Calculated properties

GW (G0W0@PBE) predicts that AlGaB2As4 [P-42m, #111] has a calculated energy band gap of 1.18 eV.

DFT (PBEsol) gives the (010) facet of ordered Hf0.5Ti0.5S2 [Cmmm, #65] (film thickness 4.2 Å) a calculated energy band gap of 0.00 eV.

PBE0 gives GeSi2O6 [C222, #21] a calculated energy band gap of 7.10 eV.

HSE06@PBE gives Ba2PbAs2O8 [P1] a calculated energy band gap of 5.02 eV.